Computed values

## CrMo3 (space group No. 223), Co_Cr, 1 in 8
HSE06 results
density of states within about 0.4 eV of the Fermi level: 0.525 states/eV per atom

## Al2Ti8CN5 (space group No. 164), O_N (site 3 of 3), 20% O
SCAN+rVV10 results
density of states within about 0.4 eV of the Fermi level: 0.365 states/eV per atom

## AuCoRh2La6 (space group No. 146), V_La^{×} (site 1 of 2), 30-atom cell
HSE06 results
density of states within about 0.4 eV of the Fermi level: 0.632 states/eV per atom

## CoRhMnGe (space group No. 216)
HSE06 results
density of states within about 0.4 eV of the Fermi level: 0.292 states/eV per atom
spin polarisation near the Fermi level: 21.29 %
shear modulus (Hill average): 75.01 GPa
Young's modulus (Hill average): 194.2 GPa
elastic constant C11: 222.5 GPa
elastic constant C12: 125.0 GPa

## Nb3Ti3Ge4 (space group No. 5)
rev-vdW-DF2 results
density of states within about 0.4 eV of the Fermi level: 0.469 states/eV per atom

## Zr2O (space group No. 162), V_O^{×} (site 1 of 2), 27-atom cell
r2SCAN results
remark: doubtful: the average over energy may be far from the value at the Fermi level itself, and can even change the other way
density of states within about 0.4 eV of the Fermi level: 0.468 states/eV per atom

## fluorite-type Al2Pt (space group No. 225), Mn_Al, 1 in 16
LDA results
density of states within about 0.4 eV of the Fermi level: 0.434 states/eV per atom
spin polarisation near the Fermi level: -8.73 %
net spin moment of the cell: 3.705 μB
largest spin moment on one atom: 3.440 μB

## Co7Ru5 (space group No. 156), Mn_Co (site 1 of 7), 14.3% Mn
r2SCAN results
density of states within about 0.4 eV of the Fermi level: 0.945 states/eV per atom
spin polarisation near the Fermi level: -24.24 %
net spin moment of the cell: 13.39 μB
largest spin moment on one atom: 3.548 μB

## NiTi3 (space group No. 44), Fe_Ni, 1 in 9
PBEsol results
density of states within about 0.4 eV of the Fermi level: 1.192 states/eV per atom

## Ca6TaO8 (space group Fm-3m), Sb substituting for Ca, 8.33% Sb
r2SCAN results
density of states within about 0.4 eV of the Fermi level: 0.074 states/eV per atom

## CuTiZrS4 (space group Imma)
HSE06 results
density of states within about 0.4 eV of the Fermi level: 0.373 states/eV per atom

## PtNbS3Se (space group No. 6), V_Pt^{×}, 24-atom cell
rev-vdW-DF2 results
density of states within about 0.4 eV of the Fermi level: 0.185 states/eV per atom